Compound; Space group; Case; Functional; Remark; Result; measured
low quartz (SiO2); -; (0001) slab, 5.5 Å thick; vdW-DF; -; VBM depth below vacuum 8.53 eV; SiO2 (amorphous): ionisation energy 9.4 eV
In6P2As3Sb; Cm; -; B3LYP; doubtful: the gap is so narrow that the bands may be crossed or inverted; calculated Eg 0.12 eV; -
Cd3ZnO4; P-43m; zinc-site copper, on 1 of 4 sublattice sites; GGA-PBE; -; "net μ_spin per cell 1.074 μB; maximum site-projected spin moment 0.585 μB"; -
ZnCdSSe; P3m1; (11-20) slab, 6.1 Å thick; LDA; -; electron affinity (EA) 4.17 eV; -
GeSiO4; Cmmm; -; SCAN; -; calculated Eg 3.85 eV; -
In4TeSe2S; Pm; -; PET-OMat-S+D3(BJ) (machine-learned potential); -; "VRH shear modulus G 13.07 GPa; VRH-averaged elastic modulus E 33.52 GPa; Poisson's ratio (Hill) 0.282"; -
ilmenite-type TaLiO3; -; neutral interstitial oxygen, 40-atom simulation cell, with respect to the elemental phases; GGA-PBEsol; doubtful: it includes the strain energy of another functional's geometry; E_form 0.88 eV; -
GaInCu2O4; Pmma; gallium-site lead, on 1 of 4 sublattice sites; r²SCAN; -; "calculated largest eigenvalue gap in the neighborhood of the Fermi level 0.438 eV; calculated energy of the lowest unoccupied state relative to the highest occupied state 0.000 eV"; -